A Cl atom (in Cl2Ge; bonded to Ge, and to Ge of the surface; one of 2 alike) of reacted GeCl4 (split into Cl2Ge (on Ge) and 2 × Cl (on Ge)) on bare Ge(100) slab with p(2×2) dimer buckling (coverage 0.78 per nm²) was studied in HSE06 ΔSCF on r2SCAN+rVV10 geometries (remark: not checked against measurements; other products may be lower), where its Cl 2p3/2 XPS chemical shift referenced to the Cl atom bonded to Ge in the free GeCl4 molecule equals -2.81 eV.